First-principles data

Q: What does PBEsol give for RuCoIrNiSi8 (Pmm2, no. 25)?
A: The calculated band gap Eg is 0.0 eV.

Task: estimate the PBE result for Mn11Fe12C6 (Fm-3m, no. 225).
Answer: largest on-site spin moment 1.800 Bohr magnetons

Task: estimate the PBE result for Sr2Zr2Ir4Ga (C2/m, no. 12).
Answer: E_f -0.5 eV atom⁻¹

Q: What does PBE give for Mg2Hg2SeTe3 (Cm, no. 8)?
A: The average distance from the Mg site to its 4 nearest neighbors is 2.771 Å.